According to LAK on r²SCAN geometries, a Zn atom (bonded to 4 O; 3.82 Å from the defect) at an O vacancy (charge +2; the missing O was bonded to 2 In and 1 Zn; nearest metals Zn at 2.8 Å, In at 2.9 Å, Zn at 3.2 Å, In at 3.3 Å and Ga at 3.6 Å) in low-density a-InGaZnO$_{4}$ (ρ = 5.53 g/cm³) (remark: such values missed their lab check; a learned potential made the glass) has a ⁶⁷Zn NQCC (C_Q) of 32.2 MHz.